Computed values

Formula; Symmetry; Theory; Volume [Å³ per atom]
LiSb3O4F2; Amm2, No. 38; PBEsol+D3; 15.0